Computed values

HSEsol gives a Rb2Au2SeTe(010) slab (Amm2) (3.5 Å thick film) (remark: doubtful: it includes the strain energy of another functional's geometry) a surface energy per unit area of 0.18 J/m2.
PBEsol predicts that an YVO3(100) slab (Pnma) (11.2 Å thick film) has a work function φ of 3.36 eV.
TM predicts that a Pt4Ag5(110) slab (I4/mmm) (12.0 Å thick film) has an electronic density of states near the Fermi level (within about 0.2 eV) of 0.656 states/eV per atom.
LDA predicts that the (001) surface of MnP-type NiSi (Pnma) (13.8 Å film) (remark: doubtful: it includes the strain energy of another functional's geometry) has a surface energy per unit area of 2.29 J/m2.
r²SCAN predicts that the (110) surface of Fe5GaAl4 (P4/mmm) (8.1 Å film) (remark: doubtful) has a work function φ of 4.41 eV.
r²SCAN predicts that copper at the silicon position in Ni6SiSb (P4/mmm) (1/4 substitution) has a lattice parameter a of 3.603 angstrom, a unit cell dimension c of 7.089 angstrom, an avg. dopant–NN distance (12 neighbors) of 2.508 angstrom and a ΔV/V (per-atom volumes) of 0.156 %.
PBEsol predicts that a LaCo2(11-20) slab (P6/mmm) (5.8 Å thick film) has a calculated band-gap energy of 0.00 eV.
PBEsol gives Ni substituting for Zn in ZnIn2S2Se2 (P1) (1 in 5) a substitution energy of 1.71 eV.
rVV10 predicts that a sheet of ScTeI (Pmmn) (1 layer) has an electron affinity of 4.54 eV.
HSE12s predicts that neutral antisite selenium on the tellurium sublattice (site 2 of 4) in In6GaTe4Se3 (Cm) (periodic cell with 42 atoms) has an electronic density of states near the Fermi level (within about 0.4 eV) of 0.330 states/eV per atom.
MACE-MPA-0 (machine-learned potential) gives Hf4TaN4 (I4/m) a lowest q = 0 optical phonon frequency ν_opt (minus sign if imaginary) of 37.33 cm⁻¹.
HSE06 predicts that a Ba3SiCl2(100) slab (Immm) (4.7 Å thick film) has an electron affinity of 1.70 eV.